DFT results

SiGe (space group F-43m) doped with 2.2×10²⁰ cm⁻³ Ga occupying 0.926% of the Si sublattice, periodically doped ordered alloy, neutral impurities, r2SCAN cell parameters from before doping, excluding SOC / TASK on r2SCAN geometries (remark: the same calculation in HSE06 missed its lab check) / free-hole optical mass m_opt: 0.267 m₀ / unscreened Drude plasma energy: 1.06 eV
Al1 Ni1 (space group Pm3̄m, cubic), free-standing (100) slab, 1.86 nm thick,, 13 atomic layers thick, Al-terminated top and bottom, current in the [010] direction at 300 K / PBEsol on rescaled r2SCAN geometries (remark: not checked against measurements) / Sharvin conductance per width GSh/W at a Fermi-level offset of -0.2 eV: 23.9 G₀/nm / Sharvin conductance per width GSh/W at a Fermi-level offset of -0.1 eV: 23.0 G₀/nm / Sharvin conductance per width GSh/W at a Fermi-level offset of +0.1 eV: 24.3 G₀/nm / Sharvin conductance per width GSh/W at a Fermi-level offset of +0.2 eV: 24.2 G₀/nm
O₂ adsorbate on the clean (111) surface of platinum, coverage 0.94 × 10¹⁴ cm⁻², molecular state / r2SCAN+rVV10 (remark: the program warned about an electronic state) / closest bonding distance of adsorbate O to surface Pt: 2.00 angstrom / largest O-O bond length change, adsorbed minus free molecule: 0.184 angstrom
chlorine-terminated Si₀.₅Ge₀.₅ (100) in the 2×1 reconstruction with singly capped dimer atoms, one impact of a neutral 50 eV Ar atom, incident along the normal, aimed at a point 0.1 Å from the middle of the widest gap between the top atoms, on a line that passes 1.85 Å from Ge 1.2 Å below the top and 0.23 Å from Ge 2.5 Å below the top, slab at 0 K, depths below the host's highest atom, negative above it / r2SCAN molecular dynamics (remark: one trajectory, not a mean) / kinetic energy of the impinging particle at a simulation time of 0.8 fs: 50.03 eV / kinetic energy of the impinging particle at a simulation time of 5 fs: 49.98 eV / kinetic energy of the impinging particle at a simulation time of 9.2 fs: 49.72 eV / kinetic energy of the impinging particle at a simulation time of 13.4 fs: 49.17 eV / kinetic energy of the impinging particle at a simulation time of 17.6 fs: 48.82 eV / kinetic energy of the impinging particle at a simulation time of 21.9 fs: 49.02 eV
amorphous In-Ga-Zn-O (In:Ga:Zn = 4:1:1), In atom (bonded to 5 O; 3.93 Å from the defect) at an O vacancy (charge +2; the missing O was bonded to 2 In and 2 Ga; nearest metals Ga at 2.2 Å, In at 2.3 Å, In at 2.5 Å, Ga at 2.8 Å and Zn at 3.3 Å) / LAK on r2SCAN geometries (remark: such values missed their lab check, which had only other elements; a learned potential made the glass; includes a lasting rearrangement of the glass) / ¹¹⁵In nuclear quadrupole coupling constant (C_Q): 200 MHz
wurtzite AlN with Yb on 8.33% of the cation sites, stress-free, one quasi-random Al44Yb4N48 cell, uniform polarization reversal through the layered hexagonal structure / r2SCAN+rVV10 (remark: not checked against measurements) / energy barrier to polarisation reversal, ΔEb: 208.3 meV per formula unit / ΔE between final and initial polarization states, E_final − E_initial, with dopants kept on their original sites: 0.4 meV per formula unit / Ps = ΔP/2 along the c axis: 127.7 μC/cm²
Y-doped wurtzite Al₀.₇₅Sc₀.₂₅N with Y on 8.33% of cation sites, (0001) film, +2% biaxial strain, one Al₃₂Sc₁₂Y₄N₄₈ SQS, single-domain / DFT-r2SCAN (remark: the same calculation in r2SCAN+rVV10 missed its lab check) / effective d33 of a film clamped by its substrate, along the film normal: 14.97 pm/V
Co1 Si2 (space group Fm3̄m, cubic), free-standing (111) slab, 1.23 nm thick,, 12 atomic layers, Si termination top and bottom, bulk-truncated d12(Si–Co) = 0.77 Å / PBEsol on rescaled r2SCAN geometries (remark: this method missed its lab check on elements' work functions) / electron work function: 5.07 eV
pre-reactive complex for the oxidative addition reaction Ni(PF₃)₃ + NH₃ → NiH(NH₂)(PF₃)₃ in the gas phase, spin singlet / ωB97X-D3(BJ) / S_rel (298 K, 1 bar, separated reactants as zero): -148.7 J/(mol K) / Hirshfeld charge of the first reactant fragment: -0.26 e
Ru(0001), with a quarter layer of O in hcp hollows (2×2), Cl atom (bonded to Mo, and to 2 Ru of the surface) of intact adsorbed MoCl5, coverage 0.99 per nm² / r2SCAN on r2SCAN+rVV10 geometries (remark: at best metastable, as a reacted form is lower) / ground-state Bader charge of Cl: -0.43 e / Bader charge of Cl with the core hole (hole charge included): 0.00 e / screening electrons gained by the adsorbate with the core hole (Bader count, which overstates charge transfer): 0.70
reaction intermediate of NbF₅ + AlH₃ → NbHF₄ + AlH₂F (ligand exchange, gas phase), singlet spin state, old bonds retained alongside the new / ωB97M-V//ωB97X-D3(BJ) (remark: not checked against measurements) / enthalpy minus the summed enthalpies of the isolated reactants, all at 298 K: -122.2 kJ mol⁻¹
fluorinated α-Al₂O₃(0001), with 15.3 bridging F per nm², after replacing 2.9 O per nm² by 2 F each, 1.37 nm² surface cell / r2SCAN+rVV10 (remark: a rebuilt layer, which a real surface needn't reach) / q_F from Bader charge analysis, averaged over added F with 2 Al in the first coordination shell: -0.89 e / average F–Al distance for added F with 2 bonded Al neighbours: 1.823 angstrom
Al1 Ru1 (space group Pm3̄m, cubic), Ni dopant on a Ru site / r2SCAN + defect scattering theory (remark: not checked against measurements) / Δρ0/c in the dilute limit: 1.92 μΩ cm per at.%
t-HfO₂ (001) slab in vacuum (P42/nmc, 4 cation layers), reference cell for hkl: 3.6 × 3.6 × 5.2 Å, adsorbate loading per face: 2 H₂O per 25 Å² / HSE06 on r2SCAN+rVV10 geometries (remark: not checked against measurements) / E(parent bulk) − E(monoclinic P21/c bulk): 154.7 meV per cation
amorphous In-Ga-Zn-O (In:Ga:Zn = 10:1:1), In atom (bonded to 6 O; 3.05 Å from the defect) at an O vacancy holding two H (charge 0; as two H on metals; the missing O was bonded to 4 In; nearest metals In at 2.1 Å, In at 2.2 Å, In at 2.3 Å, In at 2.3 Å and In at 3.4 Å) / DFT-r2SCAN (remark: not checked against measurements; a learned potential made the glass; with the core hole its sign may differ) / In 1s binding energy shift in the initial-state approximation, relative to the In mean in the pristine film: -0.26 eV / change in the atom's initial-state In 1s binding energy on introducing the defect: 0.29 eV
amorphous SiO2 with 4.1 OH per nm², carrying the product of O-H* + MoCp2H2 → O-MoH(C5H5)2* + H2, reaction MoH(C5H5)2* + H2 → MoH2(C5H5)2* + H* (with that H on an atom that held the fragment), at a gas pressure of 10 Pa, in a 1.45 nm² simulation cell / transition-state theory on optB88-vdW//r2SCAN+rVV10 (remark: not checked against measurements; a by-product's leaving isn't counted; a product has no bond to the surface, and might desorb; an approximate top, which may be no true saddle; one patch of a glass that a learned potential made; other bonds change too; the precursor's own reaction is doubtful; the product can fall back, so it assumes a further step that takes 1 s; the slab has a lower form) / log10 of net reaction events per site per second at 150 °C, disregarding competing reactions: -10.5 / log10 of net reaction events per site per second at 250 °C, disregarding competing reactions: -10.4 / log10 of net reaction events per site per second at 350 °C, disregarding competing reactions: -10.5 / log10 of net reaction events per site per second at 450 °C, disregarding competing reactions: -10.5
a-InGaZnO₄ obtained at a quenching rate of 3 K ps⁻¹, O atom (of a hydroxyl; neighbours Zn at 1.96 Å (which has 4 O), In at 2.17 Å (6 O); H at 0.983 Å; 0.98 Å from the defect) at interstitial H (charge +1; as a hydroxyl; nearest metals Zn at 2.3 Å, Ga at 2.4 Å, In at 2.5 Å, In at 2.8 Å and Zn at 3.0 Å), broadening = 1 eV, energy calibrated to expt. ZnO peak / r2SCAN with a full core hole (remark: such values missed their lab check; a learned potential made the glass; includes a lasting rearrangement of the glass) / O K-edge absorption onset at a cross section of 0.25 Mb: 533.42 eV / E_centroid (O K-edge XAS, 528–548 eV): 538.93 eV / 1st peak energy in O K-XANES (of 2 peaks): 536.6 eV / position of the 2nd of 2 oxygen K-edge absorption peaks: 538.5 eV
CdI2-type HfS₂, Al dopant on a Hf site / r2SCAN+rVV10 with HSE06 band edges (remark: a further charge may be stable; this method missed its lab check) / q_max (stable charge states): 0.00 e / lower limit of the stable charge states: -1 e
Al occupying a Ni site at the coincidence-site-lattice Σ5 (310)[001] symmetric tilt boundary in fluorite NiSi₂, area per solute atom of 0.92 nm² / DFT-PBEsol (remark: not checked against measurements; the fracture surfaces are metastable; the cut leaves faces that lie above the crystal's plain ones) / solute-induced change in the work of separation per solute atom in the Rice-Wang model, lowest-energy site on either fracture surface (negative = embrittling): -1.03 eV
H adsorbed on clean Ni(110), coverage 1.5 nm⁻², reaction 1/2 H2(g) → H(surface), 0.68 nm² surface cell / RPBE//r2SCAN+rVV10 (remark: r2SCAN+rVV10 missed its lab check; its electronic state is in doubt) / mean ΔE_rxn from zero up to this coverage: -0.13 eV
gas-phase ligand-exchange reaction Al(CH₃)₂Cl + AlI₃ → Al(CH₃)₂I + AlClI₂ / collision-limit rate theory on ωB97M-V//ωB97X-D3(BJ) (remark: not checked against measurements; no saddle was found, and the real rate may be far lower) / log10 P_rxn per collision (upper limit, 100 °C, high-P limit): -0.2 / log10 P_rxn per collision (upper limit, 200 °C, high-P limit): -0.2 / log10 P_rxn per collision (upper limit, 300 °C, high-P limit): -0.2 / log10 P_rxn per collision (upper limit, 400 °C, high-P limit): -0.1
first intermediate in the aqueous cleavage of the Si-O bond of SiF3-OAs(OH)2 (a cluster model of arsenic-doped oxide) by HF, 3 further explicit waters, etchant at 1 mol/L, associative path; at this point: adduct / ωB97M-V/SMD//B3LYP-D4 / Wiberg bond order (WBO) of the silicon–oxygen bond to the leaving group: 0.70 / intrinsic atomic orbital (IAO) charge on the Si center: 2.03 e / net atomic charge of the leaving O from IAO population analysis: -0.96 e
Si(100)-(2×1) with every dimer capped by one NH₂ and one H, the NH₂ groups aligned on one side of the row, surface N atom (bonded to 2 H and Si, and to In of the adsorbate; donating an H bond to N; 0.1 Å below the adsorbate-free surface's top heavy atom) beside intact adsorbed InMe3, adsorbate coverage of 0.85 per nm² / r2SCAN ΔSCF on r2SCAN+rVV10 geometries (remark: its lab check passed, but had no case like this) / nitrogen 1s ionisation energy referred to the adsorbate-free surface's vacuum level after calibration against a single measured line: 402.80 eV
gaseous SnMe3(NC4H8), name: trimethyl(pyrrolidino)tin / ωB97M-V//ωB97X-D3(BJ) (remark: not checked against measurements; the ion is at best metastable) / adiabatic electron affinity (AEA): -0.49 eV / negative-ion vertical detachment energy: 0.99 eV